First-principles data

Task: estimate the r2SCAN+rVV10 result for the reaction Hf* + 4 F* + 2 HCOOH(g) → Hf vacancy + HfF2(HCOO)2(g) + 2 HF(g) at a top Hf atom (originally bonded to 6 F) on glassy HfF4 (1.39 nm² supercell) (remark: this method missed its lab check on which materials etch; one site of one small amorphous model).
Answer: overall reaction energy per removed atom 3.28 eV

Q: What does PBEsol give for monoclinic (P21/c) HfO2 with Mg on 3.12% of the cation sites and compensating vacancies on 1.56% of the O sites (stress-free, one quasi-random Hf31MgO63 cell) (remark: not checked against measurements)?
A: The energy referenced to the polar Pca21 structure is -60.4 meV per formula unit.